* α-aluminium oxide, $\mathrm{Ta_{i}}$ center, total spin moment of 1 μB in the 0 charge state and 2 μB in the -1 charge state, with a metastable structure in the 0 charge state: DD-r2SCAN (remark: one charge is never the lowest (negative U); the spin is unsure) generalized coordinate change ΔQ, charge states 0/-1 6.22 amu^½ Å, largest atom displacement on changing charge state, 0/-1 0.84 angstrom
* V_O near the Al$_2$O$_3$/GaAs(001) interface (As-terminated GaAs), interface 1 (upper GaAs(001), As-terminated, against Al$_2$O$_3$) + 2.2 Å into a-Al$_2$O$_3$, site with 4 bonded Al: HSE06 (remark: one site in one model; a nearby site is lower; a lower state of another sort isn't counted; includes a wider rearrangement of the stack; not converged with the cell's size; a lower structure may be missing; this method missed its lab check; includes rebonding) offset ΔQ of the potential energy minima in the configuration coordinate diagram, +2/0 9.6 amu^½ Å